Simulation summary

We ran DFT (r2SCAN) on Be on Si's site in Ni3Si (Pm-3m) (remark: not checked against measurements) and found that its Be impurity formation energy, referenced to bulk Be and bulk Si is 1.14 eV. When an O atom (of a hydroxyl; neighbours Ga at 1.96 Å (which has 5 O), In at 2.18 Å (6 O), In at 2.60 Å (4 O); H at 0.979 Å; 0.98 Å from the defect) at interstitial H (charge -1; as a hydroxyl; nearest metals Ga at 2.5 Å, In at 2.7 Å, Ga at 3.1 Å, In at 3.2 Å and Ga at 3.2 Å) in amorphous In-Ga oxide (In:Ga = 1:2) is calculated with LAK ΔSCF on r²SCAN geometries (remark: a learned potential made the glass; the structure isn't a minimum in HSE06; metals trap two of the electrons, and in HSE06 such forms are almost never as stable as charge +1; includes a lasting rearrangement of the glass; without the cell's charged background, about 0.2 eV higher per unit of positive charge), the O 1s XPS binding energy shift vs. the mean over O atoms in the defect-free film is 0.84 eV.